DFT results

Tb(OH)2Cl in P21/m; DFT (r2SCAN); electrons per atom (filled shells, Tb 5d): 1.2; band centre from the valence band top (filled shells, Tb 5d): -2.75 eV; electrons per atom (filled shells, O 2p): 4.9; band centre from the valence band top (filled shells, O 2p): -2.73 eV; electrons per atom (filled shells, H 1s): 0.3; band centre from the valence band top (filled shells, H 1s): -5.44 eV
Sn4CuRh3Sr2 in P-4m2, tetragonal; DFT (r2SCAN); electrons per atom (filled shells, Sn 5p): 2.9; band centre from the Fermi level (filled shells, Sn 5p): -2.89 eV
TiF3 in C2/c; r2SCAN+U; electrons per atom (filled shells, Ti 3d): 1.9; band centre from the valence band top (filled shells, Ti 3d): -3.63 eV; electrons per atom (filled shells, F 2p): 5.6; band centre from the valence band top (filled shells, F 2p): -5.87 eV
ZrCu2Sb2O4Se2 in I4/mmm, tetragonal; DFT (r2SCAN); electrons per atom (filled shells, Cu 3d): 9.8; band centre from the Fermi level (filled shells, Cu 3d): -2.57 eV; electrons per atom (filled shells, Zr 4d): 1.7; band centre from the Fermi level (filled shells, Zr 4d): -6.38 eV; electrons per atom (filled shells, Sb 5s): 1.8; band centre from the Fermi level (filled shells, Sb 5s): -8.54 eV
C7H15BF3N3O3S in P-1, triclinic; r2SCAN+rVV10; electrons per atom (filled shells, F 2p): 5.1; band centre from the valence band top (filled shells, F 2p): -5.71 eV
Ba6Te3SeBr2 in C2/m; r2SCAN+rVV10; electrons per atom (filled shells, Se 4p): 5.4; band centre from the Fermi level (filled shells, Se 4p): -3.82 eV; electrons per atom (filled shells, Br 4p): 5.8; band centre from the Fermi level (filled shells, Br 4p): -6.22 eV
FrFeI3 in C2/c; r2SCAN+U+rVV10; electrons per atom (filled shells, Fe 3d): 6.3; band centre from the valence band top (filled shells, Fe 3d): -3.88 eV; electrons per atom (filled shells, I 5p): 5.6; band centre from the valence band top (filled shells, I 5p): -1.47 eV
NiAgP4O12 in C2/c, monoclinic; r2SCAN+U; electrons per atom (filled shells, Ag 4d): 9.3; band centre from the valence band top (filled shells, Ag 4d): -2.31 eV; electrons per atom (filled shells, Ni 3d): 8.2; band centre from the valence band top (filled shells, Ni 3d): -2.08 eV; electrons per atom (filled shells, P 3p): 1.1; band centre from the valence band top (filled shells, P 3p): -6.27 eV
Na5RbTe3 in Cmcm, orthorhombic; r2SCAN+rVV10; electrons per atom (filled shells, Rb 4p): 6.0; band centre from the valence band top (filled shells, Rb 4p): -10.84 eV; electrons per atom (filled shells, Te 5s): 1.8; band centre from the valence band top (filled shells, Te 5s): -9.24 eV; electrons per atom (filled shells, Te 5p): 5.3; band centre from the valence band top (filled shells, Te 5p): -0.76 eV
IrNiCoV in Pmmm, orthorhombic; DFT (r2SCAN); electrons per atom (filled shells, V 3d): 3.9; band centre from the Fermi level (filled shells, V 3d): -2.93 eV; electrons per atom (filled shells, Co 3d): 7.8; band centre from the Fermi level (filled shells, Co 3d): -2.66 eV; electrons per atom (filled shells, Ni 3d): 8.8; band centre from the Fermi level (filled shells, Ni 3d): -2.43 eV
BaTlO2Br in Cmcm, orthorhombic; DFT (r2SCAN); electrons per atom (filled shells, Br 4p): 5.4; band centre from the valence band top (filled shells, Br 4p): -2.42 eV; electrons per atom (filled shells, O 2p): 5.1; band centre from the valence band top (filled shells, O 2p): -1.17 eV
KSbO3-type Ru3Bi3O11; DFT (r2SCAN); electrons per atom (filled shells, Bi 6s): 1.8; band centre from the Fermi level (filled shells, Bi 6s): -9.59 eV; electrons per atom (filled shells, Bi 6p): 1.3; band centre from the Fermi level (filled shells, Bi 6p): -4.99 eV; electrons per atom (filled shells, Ru 4d): 5.9; band centre from the Fermi level (filled shells, Ru 4d): -4.01 eV
Mn7B3 in P63mc; DFT (r2SCAN); electrons per atom (filled shells, Mn 3d): 5.7; band centre from the Fermi level (filled shells, Mn 3d): -2.62 eV; electrons per atom (filled shells, B 2p): 2.9; band centre from the Fermi level (filled shells, B 2p): -3.84 eV
Ga8NiSc2 in P4/mmm, tetragonal; DFT (r2SCAN); electrons per atom (filled shells, Ga 4p): 2.1; band centre from the Fermi level (filled shells, Ga 4p): -4.07 eV
C7H19Cl2IrOP2 in Pc; r2SCAN+rVV10; electrons per atom (filled shells, P 3p): 2.4; band centre from the valence band top (filled shells, P 3p): -3.47 eV; electrons per atom (filled shells, O 2p): 4.4; band centre from the valence band top (filled shells, O 2p): -5.73 eV; electrons per atom (filled shells, Cl 3p): 5.6; band centre from the valence band top (filled shells, Cl 3p): -1.25 eV
MoNb4Zr in C2/m, monoclinic; DFT (r2SCAN); electrons per atom (filled shells, Zr 4d): 3.0; band centre from the Fermi level (filled shells, Zr 4d): -1.73 eV; electrons per atom (filled shells, Nb 4d): 4.2; band centre from the Fermi level (filled shells, Nb 4d): -1.70 eV; electrons per atom (filled shells, Mo 4d): 5.3; band centre from the Fermi level (filled shells, Mo 4d): -1.75 eV
AlInZnS4 in I-4, tetragonal; DFT (r2SCAN); electrons per atom (filled shells, Zn 3d): 10; band centre from the valence band top (filled shells, Zn 3d): -5.75 eV; electrons per atom (filled shells, In 5s): 0.9; band centre from the valence band top (filled shells, In 5s): -5.86 eV; electrons per atom (filled shells, In 5p): 1.5; electrons per atom (filled shells, Al 3p): 1.6
C13H10INO4 in P-1, triclinic; r2SCAN+rVV10; electrons per atom (filled shells, C 2p): 2.6; band centre from the valence band top (filled shells, C 2p): -5.26 eV; electrons per atom (filled shells, H 1s): 0.7; band centre from the valence band top (filled shells, H 1s): -5.54 eV; electrons per atom (filled shells, O 2p): 4.5; band centre from the valence band top (filled shells, O 2p): -4.62 eV
AgGe2AsSe6 in C2/c; r2SCAN+rVV10; electrons per atom (filled shells, Ag 4d): 9.8; band centre from the valence band top (filled shells, Ag 4d): -3.59 eV; electrons per atom (filled shells, Ge 4s): 1.3; band centre from the valence band top (filled shells, Ge 4s): -9.73 eV; electrons per atom (filled shells, Ge 4p): 2.2; electrons per atom (filled shells, As 4s): 1.9
Zn2AcCa in Fm-3m, cubic; DFT (r2SCAN); electrons per atom (filled shells, Ac 6d): 3.4; band centre from the Fermi level (filled shells, Ac 6d): -1.70 eV; electrons per atom (filled shells, Ac 5f): 0.5; band centre from the Fermi level (filled shells, Ac 5f): -1.35 eV; electrons per atom (filled shells, Zn 3d): 10; band centre from the Fermi level (filled shells, Zn 3d): -7.19 eV
Rh3As2 in P2_1/m, monoclinic; DFT (r2SCAN); electrons per atom (filled shells, Rh 4d): 8.3; band centre from the Fermi level (filled shells, Rh 4d): -2.74 eV; electrons per atom (filled shells, As 4s): 1.6; band centre from the Fermi level (filled shells, As 4s): -11.88 eV; electrons per atom (filled shells, As 4p): 3.3; band centre from the Fermi level (filled shells, As 4p): -4.42 eV
V4O5F7 in P1, triclinic; r2SCAN+U; electrons per atom (filled shells, V 3d): 2.8; band centre from the valence band top (filled shells, V 3d): -3.90 eV; electrons per atom (filled shells, O 2p): 4.6; band centre from the valence band top (filled shells, O 2p): -3.70 eV; electrons per atom (filled shells, F 2p): 5.6; band centre from the valence band top (filled shells, F 2p): -4.49 eV
C10H10Fe2O6Se2Sn in P-1, triclinic; r2SCAN+rVV10; electrons per atom (filled shells, Se 4p): 4.1; band centre from the valence band top (filled shells, Se 4p): -2.38 eV
Na2SiSe4 in C2/m, monoclinic; r2SCAN+rVV10; electrons per atom (filled shells, Si 3p): 2.3; electrons per atom (filled shells, Se 4p): 4.6; band centre from the valence band top (filled shells, Se 4p): -2.37 eV